First-principles data

LaMg4Zn (P-6m2), (10-10) surface
functional: RPBE
remark: on the LaMg side of (10−10), nearest to La
E_a(N2(g) dissociative adsorption, RPBE): 0.03 eV

Co2Ni4Pt3 (No. 12)
functional: r2SCAN
calculated band gap: 0.0 eV